Calculated properties

An ordered monolayer of the phosphonic acid C12H24F3O3P (R-PO(OH)2 → RPO3H* + ½ H2, R = 12,12,12-trifluorododecyl) on bare Cu(100) surface (3.94 molecules per square nanometre, with 1 in the computational cell) was studied in rev-vdW-DF2 (remark: this kind of calculation missed its lab check), where its monolayer thickness (from the uncoated surface's top atom to the molecules', not counting H) equals 14.9 Å.

Within rev-vdW-DF2, an ordered monolayer of the sulfonic acid C10H5F17O3S (R-SO3H → RSO3* + ½ H2, R = 1H,1H,2H,2H-perfluorodecyl) on bare Ag(111) surface (3.47 molecules per square nanometre, with 1 in the computational cell) (remark: this kind of calculation missed its lab check) is found to have a monolayer thickness (from the uncoated surface's top atom to the molecules', not counting H) of 15.0 Å.